Within PBE0-D3(BJ), the gas-phase reaction GaH2Br → GaHBr + H (remark: not checked against measurements) is found to have a bond dissociation enthalpy at 298 K of 310.9 kJ mol⁻¹ and a ΔS_rxn at 298 K and 1 bar of 121 J/(mol K).
Within RPBE, a gallium dangling bond back-bonded to three nitrogen atoms near the interface of Si3N4 on polar Al0.25Ga0.75N faces (0.6 Å into the Al0.25Ga0.75N from interface 1, the metal face, (0001), of Al0.25Ga0.75N against Si3N4, total charge 0, reaction: among the atoms of Ga• + HF, a step that breaks Al-H and N-H and forms H-H) (remark: one path at one site in one model; a carrier stays in the bands, so the reacting atoms have another charge; not checked against measurements) is found to have a ΔE_rxn of 0.80 eV.
the gas-phase dissociative electron attachment e⁻ + TeMe(NCO) → TeMe + NCO⁻ was studied in r²SCAN-D4//ωB97X-D3(BJ) (remark: not checked against measurements), where its reaction threshold energy from thermochemistry at 0 K equals -0.89 eV.
Ge in place of one Mo atom in the top plane of the Mo(100) surface was studied in rev-vdW-DF2 (remark: this method missed its lab check on pure metals), where its E_f(Ge_Mo) with respect to solid Ge and Mo equals -1.77 eV and its energy of the impurity at this site relative to the same kind of site 4.6 Å deep (negative means more stable here) equals -2.20 eV.